HSE06 run on aluminum nitride (AlN), Si_Al-V_Al pair, charge -1, spin 1/2, about C1 symmetry, nucleus: Al with 4 N at 1.86 to 1.89 Å, 1.88 Å from the atom with the most spin (remark: the isotropic part lacks core polarization) finished: a_iso(²⁷Al) = -25.9 MHz, ²⁷Al anisotropic hyperfine constant b (A∥ = a + 2b) = 1.35 MHz
PBEsol on HSE06 geometries run on alpha-alumina in R3̄c, #167, Ca_Al-N_O pair, charge +1, spin 1/2, about C1 symmetry, nucleus: Al with 6 O at 1.80 to 2.03 Å, 3.47 Å from the atom with the most spin (remark: this charge is never the stable one; the isotropic part lacks core polarization) finished: a_iso(²⁷Al) = -3.59 MHz, ²⁷Al anisotropic hyperfine constant b (A∥ = a + 2b) = 1.34 MHz